crystal  case  method  remark  Arrhenius Ea of the reaction from the adsorbed state at 250 °C [eV]  log10 of the first-order rate constant for reaction of the adsorbed species, in s⁻¹, at 250 °C  log kb (base 10, backward reaction, s⁻¹) at 250 °C  log10 of the reaction probability at 250 °C
amorphous Al2O3 with 7.2 OH per nm²  reaction Mo(CO)6 → Mo(CO)5* + CO at a full inhibitor layer of butylamine (bound by BuNH2 + OH* → C4H10N* + H2O; 3.6 per nm²), 1.11 nm² cell, gas at 10 Pa  transition-state theory on ωB97M-V//r²SCAN+rVV10  not checked against measurements; an unconfirmed saddle; one patch of a glass that a learned potential made; the slab has a lower form; with estimated vibrations  1.32  -1.5  11.0  -12.9
native oxide of tungsten, modeled as amorphous WO3 with 4.1 OH per nm²  reaction O-H* + HfCl4 → O-HfCl3* + HCl at a full inhibitor layer of bis(dimethylamino)dimethylsilane (bound by SiMe2(NMe2)2 + 2 H* → SiC4H13N* + C2H7N; 2.0 per nm²), less one molecule per cell,, surface cell area 1.46 nm², p = 10 Pa  transition-state theory on optB88-vdW//r²SCAN+rVV10  not checked against measurements; an unconfirmed saddle; one patch of a glass that a learned potential made; with estimated vibrations  0.62  7.2  6.0  0.0